crystal & symmetry & functional & remark & zone-center transverse-optic mode frequency ω$_{TO}$ [cm^-1] & measured \\
\hline
alpha-potassium hydrogen difluoride & - & BLYP & the highest polar mode's & 1348 & - \\
thulium monotelluride (TmTe) & No. 225 & PET-OMat, harmonic, on a structure that the potential relaxed and DFT didn't & - & 145 & zone-centre TO phonon 115 cm⁻¹ (IR reflectivity) \\
rock-salt CoO & Fm-3m & LDA & the mean of the levels into which its lower symmetry splits it & 373 & zone-centre TO phonon 347 cm⁻¹ (rock-salt, neutron scattering) \\
magnesium silicide (Mg$_{2}$Si) & No. 225 & SCAN & - & 289 & zone-centre TO phonon 278 cm⁻¹ (infrared absorption maximum) \\
CsCl-type thallium(I) bromide & - & B3LYP & negative for an imaginary frequency, so the structure is unstable in this method & -21.5 & zone-centre TO phonon 43 cm⁻¹ (infrared reflectivity oscillator fit) \\
zinc-blende GaAs & F-43m & revPBE & - & 246 & zone-centre TO phonon 8.06 THz (cubic) \\
zinc-blende indium(III) arsenide & - & B3LYP & - & 201 & zone-centre TO phonon 219 cm⁻¹ (300 K) \\
antimony selenoiodide (SbSeI) & No. 62 & GGA-PBEsol & the highest polar mode's & 207 & - \\